With SevenNet-l3i5 (machine-learned potential), we obtain for Ti₂CoAl₃ (R-3m) (remark: without LO-TO splitting) a top optical phonon of 596 cm-1.

Calculations on In₃GaSe₄ (R3m) ((0001) biaxial strain, ε = +3%) with r2SCAN+D3(BJ) (remark: without LO-TO splitting) yield a top optical phonon of 249 cm-1.

With r2SCAN meta-GGA, we obtain for triclinic Mg₂V₂O₇ (uniaxial strain ∥ [100]: +0.8%) (remark: without LO-TO splitting) a top optical phonon of 1037 cm-1.

With BEEF-vdW, we obtain for MgAuCuSn (F-43m) (remark: without LO-TO splitting) a top optical phonon of 180 cm-1.

Calculations on Cd₃MgSe₄ (I-42m) with r2SCAN meta-GGA (remark: without LO-TO splitting) yield a top optical phonon of 279 cm-1.

Calculations on Na₃La₃S₃Te₂Se (Cm) with r2SCAN meta-GGA (remark: without LO-TO splitting) yield a top optical phonon of 220 cm-1.

With r2SCAN meta-GGA, we obtain for Cu₂Te₂S (C2/m) ((001) biaxial strain, ε = +3%) (remark: without LO-TO splitting) a top optical phonon of 255 cm-1.

Calculations on CdH₄O₂BrCl (Cm) (at the lattice parameters of MgH₄O₂BrCl) with DFT (PBEsol) (remark: without LO-TO splitting) yield a top optical phonon of 3377 cm-1.

With DFT (PBEsol), we obtain for Ag₂SnS₂Te (Imm2) (remark: without LO-TO splitting) a top optical phonon of 335 cm-1.

Calculations on Ti₂PtPd₃ (Pmm2) with r2SCAN meta-GGA (remark: doubtful: it relaxed to a cell whose proportions differ from the given one's by over 8%; without LO-TO splitting) yield a top optical phonon of 245 cm-1.

With PBE0, we obtain for Al₂SiTe (I-42d) ([001]–[100] shear strain: +2.25%) (remark: without LO-TO splitting) a top optical phonon of 477 cm-1.

Calculations on HgCrF₆ (R-3) with PET-OMat-S (machine-learned potential) (remark: without LO-TO splitting) yield a top optical phonon of 609 cm-1.

Calculations on Pb₆ZnS₂Se₅ (R3m) with PET-OMAD-S (machine-learned potential) (remark: without LO-TO splitting) yield a top optical phonon of 239 cm-1.

Calculations on Na₂RuO₂Cl₄ (I4/mmm) with r2SCAN meta-GGA (remark: without LO-TO splitting) yield a top optical phonon of 906 cm-1.

Calculations on SrNiSi2 (R3m) with DFT (PBEsol) (remark: without LO-TO splitting) yield a top optical phonon of 357 cm-1.

With HISS, we obtain for LuInV2O8 (I-4m2) (remark: without LO-TO splitting) a top optical phonon of 995 cm-1.

Calculations on AuPd₄ (I4/mmm) with DFT-LDA (remark: without LO-TO splitting) yield a top optical phonon of 210 cm-1.

With MACE-MPA-0 (machine-learned potential), we obtain for NaBHfO4 (I-4) (remark: without LO-TO splitting) a top optical phonon of 875 cm-1.

Calculations on Sc2InGaO6 (P-3m1) (-2% uniaxial strain along [0001]) with MACE-MPA-0 (machine-learned potential) (remark: without LO-TO splitting) yield a top optical phonon of 594 cm-1.

Calculations on CaMgGe (F-43m) with DFT (PBEsol) (remark: without LO-TO splitting) yield a top optical phonon of 226 cm-1.

Calculations on ZnCdSSe (Cm) (pressurized to 1 GPa) with r2SCAN meta-GGA (remark: without LO-TO splitting) yield a top optical phonon of 304 cm-1.

Calculations on Pd₄S (P-42₁c) (uniaxial strain ∥ [110]: -1%) with DFT (PBEsol) (remark: without LO-TO splitting) yield a top optical phonon of 340 cm-1.

With r2SCAN meta-GGA, we obtain for MgCd2Zn2Se5 (Imm2) (on the lattice of MgCd2Zn2S5) (remark: without LO-TO splitting) a top optical phonon of 379 cm-1.

With PET-OMAD-S (machine-learned potential), we obtain for AuIn₂SbTe₂ (I-4m2) (at the lattice parameters of AgIn₂SbTe₂) (remark: without LO-TO splitting) a top optical phonon of 174 cm-1.